Computed values

At the LAK on r2SCAN geometries level, a Zn atom (bonded to 4 O; to 5 O without the defect; 3.92 Å from the defect) at interstitial H (charge +1; as a hydroxyl; nearest metals Zn at 2.5 Å, Zn at 2.5 Å, In at 2.6 Å, Zn at 2.7 Å and In at 2.7 Å) in a-InGaZnO (In:Ga:Zn = 1:1:4) (remark: such values missed their lab check; a learned potential made the glass; includes a lasting rearrangement of the glass) shows a QCC C_Q for Zn-67 of 26.1 MHz.
According to DFT (r2SCAN), a Zn atom (bonded to 4 O; 3.44 Å from the defect) at an O vacancy holding two H (charge 0; as two H on metals; the missing O was bonded to 3 In and 1 Zn; nearest metals In at 2.1 Å, Zn at 2.3 Å, In at 2.5 Å, In at 2.6 Å and Zn at 3.4 Å) in a-InGaZnO (In:Ga:Zn = 1:1:2) (remark: such values missed their lab check; a learned potential made the glass; includes a lasting rearrangement of the glass) has a QCC C_Q for Zn-67 of -16.4 MHz and an electric field gradient asymmetry parameter of 0.64.
According to LAK on r2SCAN geometries, a Zn atom (bonded to 4 O; 3.09 Å from the defect) at interstitial H (charge -1; as H on metal; nearest metals Ga at 1.7 Å, In at 2.3 Å, Ga at 2.5 Å, Ga at 2.6 Å and Zn at 3.1 Å) in InGaZnO<sub>4</sub> quenched into the amorphous state at 270 K ps⁻¹ (remark: such values missed their lab check; a learned potential made the glass; usually not the lowest form at this charge) has a QCC C_Q for Zn-67 of 29.7 MHz.
According to DFT (r2SCAN), a Zn atom (bonded to 5 O; 3.03 Å from the defect) at an O vacancy holding one H (charge -1; as H on metal; the missing O was bonded to 2 In and 2 Zn; nearest metals Zn at 1.8 Å, In at 2.0 Å, Zn at 2.3 Å, In at 2.7 Å and In at 3.7 Å) in a-InGaZnO (In:Ga:Zn = 5:1:6) (remark: such values missed their lab check; a learned potential made the glass; it may ionize in a larger cell; metals trap two of the electrons, and in HSE06 such forms are almost never as stable as charge +1) has a QCC C_Q for Zn-67 of 18.3 MHz and an electric field gradient asymmetry parameter of 0.88.
At the DFT (r2SCAN) level, a Zn atom (bonded to 4 O at 1.95 to 2.12 Å) in amorphous gallium-zinc oxide (1:5 Ga:Zn) (undefected host, quenched structure no. 2) (remark: such values missed their lab check; a learned potential made the glass) shows a QCC C_Q for Zn-67 of -19.5 MHz and an electric field gradient asymmetry parameter of 0.70.
According to DFT (r2SCAN), a Zn atom (bonded to 4 O; 3.76 Å from the defect) (the lower in coupling of 2 such) at an O vacancy (charge 0; the missing O was bonded to 1 In, 1 Ga and 2 Zn; nearest metals Ga at 1.7 Å, Zn at 1.7 Å, Zn at 1.9 Å, In at 2.8 Å and Ga at 3.5 Å) in a-InGaZnO (In:Ga:Zn = 1:3:6) (remark: such values missed their lab check; a learned potential made the glass; the sign means little, as η is near 1) has a QCC C_Q for Zn-67 of -13.6 MHz and an electric field gradient asymmetry parameter of 0.92.
At the HSE06 on r2SCAN geometries level, a Zn atom (bonded to 4 O; 3.90 Å from the defect) (the higher in coupling of 2 such) at interstitial H (charge -1; as H on metal; nearest metals Zn at 1.6 Å, Zn at 1.7 Å, Zn at 2.4 Å, Zn at 2.6 Å and Zn at 3.1 Å) in amorphous indium-zinc oxide (1:5 In:Zn) (remark: such values missed their lab check; a learned potential made the glass; usually not the lowest form at this charge) shows a QCC C_Q for Zn-67 of -17.3 MHz.
At the LAK on r2SCAN geometries level, a Zn atom (bonded to 5 O at 2.00 to 2.17 Å) in a-InGaZnO (In:Ga:Zn = 4:2:3) (undefected host, quenched structure no. 3) (remark: such values missed their lab check; a learned potential made the glass) shows a QCC C_Q for Zn-67 of 13.8 MHz.
At the DFT (r2SCAN) level, a Zn atom (bonded to 4 O; 3.61 Å from the defect) at an O vacancy holding one H (charge -1; as H on metal; the missing O was bonded to 1 In and 3 Zn; nearest metals Zn at 1.9 Å, Zn at 2.0 Å, Zn at 2.1 Å, In at 2.1 Å and Zn at 3.0 Å) in amorphous indium-zinc oxide (1:3 In:Zn) (remark: such values missed their lab check; a learned potential made the glass; it may ionize in a larger cell; metals trap two of the electrons, and in HSE06 such forms are almost never as stable as charge +1; the sign means little, as η is near 1) shows a QCC C_Q for Zn-67 of 15.4 MHz and an electric field gradient asymmetry parameter of 0.95.
At the LAK on r2SCAN geometries level, a Zn atom (bonded to 5 O at 2.01 to 2.10 Å) in a-InGaZnO (In:Ga:Zn = 1:2:1) (undefected host, quenched structure no. 3) (remark: such values missed their lab check; a learned potential made the glass) shows a QCC C_Q for Zn-67 of 18.1 MHz.
At the HSE06 on r2SCAN geometries level, a Zn atom (bonded to 4 O; 2.93 Å from the defect) at an O vacancy (charge 0; the missing O was bonded to 2 In, 1 Ga and 1 Zn; nearest metals In at 1.5 Å, In at 1.7 Å, Ga at 2.3 Å, Zn at 2.9 Å and Ga at 3.4 Å) in a-InGaZnO (In:Ga:Zn = 3:1:2) (remark: such values missed their lab check; a learned potential made the glass; includes a lasting rearrangement of the glass) shows a QCC C_Q for Zn-67 of -29.1 MHz.
According to LAK on r2SCAN geometries, a Zn atom (bonded to 4 O at 1.97 to 2.06 Å) in amorphous Ga-Zn oxide (Ga:Zn = 1:2) (defect-free, quenched sample 2) (remark: such values missed their lab check; a learned potential made the glass) has a QCC C_Q for Zn-67 of 16.9 MHz.
At the LAK on r2SCAN geometries level, a Zn atom (neighbours O at 2.04, 2.06, 2.17 and 2.21 Å; H at 1.65 Å; nearest metal Zn at 2.96 Å; 1.65 Å from the defect) at interstitial H (charge -1; as H on metal; nearest metals Zn at 1.7 Å, Zn at 1.8 Å, In at 2.8 Å, Zn at 2.9 Å and Zn at 3.1 Å) in amorphous indium-zinc oxide (1:1 In:Zn) (remark: such values missed their lab check; a learned potential made the glass; usually not the lowest form at this charge) shows a QCC C_Q for Zn-67 of -14.8 MHz and an electric field gradient asymmetry parameter of 0.71.
According to DFT (r2SCAN), a Zn atom (bonded to 5 O; 3.15 Å from the defect) at interstitial H (charge -1; as a hydroxyl; nearest metals Ga at 2.5 Å, Zn at 2.7 Å, In at 2.7 Å, Zn at 3.1 Å and In at 3.2 Å) in amorphous In-Ga-Zn oxide (In:Ga:Zn = 4:1:1) (remark: such values missed their lab check; a learned potential made the glass; it may ionize in a larger cell; metals trap two of the electrons, and in HSE06 such forms are almost never as stable as charge +1) has a QCC C_Q for Zn-67 of -24.0 MHz and an electric field gradient asymmetry parameter of 0.41.
According to HSE06 on r2SCAN geometries, a Zn atom (bonded to 4 O at 1.89 to 2.13 Å) in a-InGaZnO (In:Ga:Zn = 2:1:2) (undefected host, quenched structure no. 1) (remark: such values missed their lab check; a learned potential made the glass) has a QCC C_Q for Zn-67 of 28.8 MHz.
At the LAK on r2SCAN geometries level, a Zn atom (bonded to 5 O; 3.58 Å from the defect) at interstitial H (charge -1; as a hydroxyl; nearest metals Zn at 2.5 Å, In at 2.6 Å, In at 2.6 Å, Zn at 2.9 Å and Ga at 3.0 Å) in a-InGaZnO (In:Ga:Zn = 2:2:1) (remark: such values missed their lab check; a learned potential made the glass; metals trap two of the electrons, and in HSE06 such forms are almost never as stable as charge +1; includes a lasting rearrangement of the glass; the sign means little, as η is near 1) shows a QCC C_Q for Zn-67 of -20.1 MHz.
At the HSE06 on r2SCAN geometries level, a Zn atom (bonded to 5 O; 2.34 Å from the defect) at interstitial H (charge +1; as a hydroxyl; nearest metals Zn at 2.3 Å, Zn at 2.3 Å, In at 2.6 Å, Ga at 2.8 Å and In at 3.0 Å) in a-InGaZnO (In:Ga:Zn = 2:1:1) (remark: such values missed their lab check; a learned potential made the glass) shows a QCC C_Q for Zn-67 of 8.7 MHz.
At the LAK on r2SCAN geometries level, a Zn atom (bonded to 4 O; to 5 O without the defect; 2.51 Å from the defect) at an O vacancy (charge +2; the missing O was bonded to 2 In, 1 Ga and 1 Zn; nearest metals In at 2.3 Å, In at 2.3 Å, Zn at 2.5 Å, Ga at 2.9 Å and In at 3.3 Å) in a-InGaZnO (In:Ga:Zn = 5:1:3) (remark: such values missed their lab check; a learned potential made the glass; the structure isn't a minimum in HSE06; includes a lasting rearrangement of the glass) shows a QCC C_Q for Zn-67 of 45.1 MHz.
At the DFT (r2SCAN) level, a Zn atom (bonded to 4 O; 3.25 Å from the defect) at interstitial H (charge -1; as H on metal; nearest metals Zn at 1.7 Å, Zn at 1.9 Å, Ga at 2.4 Å, Ga at 3.2 Å and Zn at 3.3 Å) in amorphous gallium-zinc oxide (1:1 Ga:Zn) (remark: such values missed their lab check; a learned potential made the glass; usually not the lowest form at this charge) shows a QCC C_Q for Zn-67 of -14.3 MHz and an electric field gradient asymmetry parameter of 0.55.
According to DFT (r2SCAN), a Zn atom (neighbours O at 1.93, 1.93, 1.97 and 2.00 Å; nearest metal Zn at 2.82 Å; 3.79 Å from the defect) at interstitial H (charge +1; as a hydroxyl; nearest metals Zn at 2.3 Å, Zn at 2.4 Å, Ga at 2.5 Å, In at 2.9 Å and In at 2.9 Å) in a-InGaZnO (In:Ga:Zn = 2:1:3) (remark: such values missed their lab check; a learned potential made the glass) has a QCC C_Q for Zn-67 of 12.9 MHz and an electric field gradient asymmetry parameter of 0.60.
At the DFT (r2SCAN) level, a Zn atom (bonded to 5 O; 3.29 Å from the defect) at an O vacancy holding one H (charge +1; as H on metal; the missing O was bonded to 2 In and 2 Zn; nearest metals In at 2.1 Å, Zn at 2.2 Å, Zn at 2.6 Å, In at 2.6 Å and Zn at 3.3 Å) in amorphous In-Zn oxide (In:Zn = 2:1) (remark: such values missed their lab check; a learned potential made the glass) shows a QCC C_Q for Zn-67 of 18.5 MHz and an electric field gradient asymmetry parameter of 0.57.
According to HSE06 on r2SCAN geometries, a Zn atom (bonded to 4 O; 2.34 Å from the defect) at interstitial H (charge -1; as a hydroxyl; nearest metals Zn at 2.3 Å, Zn at 2.6 Å, Zn at 2.6 Å, Zn at 2.6 Å and Zn at 2.7 Å) in amorphous In-Zn oxide (In:Zn = 1:2) (remark: such values missed their lab check; a learned potential made the glass; it may ionize in a larger cell; metals trap two of the electrons, and in HSE06 such forms are almost never as stable as charge +1) has a QCC C_Q for Zn-67 of -19.5 MHz.